First-principles data

1. amorphous InGaZnO4, In atom (bonded to 6 O; 3.76 Å from the defect) at an O vacancy holding one H (charge -1; as H on metal; the missing O was bonded to 1 In, 1 Ga and 2 Zn; nearest metals Ga at 2.0 Å, In at 2.1 Å, Zn at 2.3 Å, Zn at 2.4 Å and In at 3.6 Å): r2SCAN (remark: such values missed their lab check, which had only other elements; a learned potential made the glass; it may ionize in a larger cell; metals trap two of the electrons, and in HSE06 such forms are almost never as stable as charge +1; the sign means little, as η is near 1) C_Q(¹¹⁵In) 96 MHz, η_Q 0.95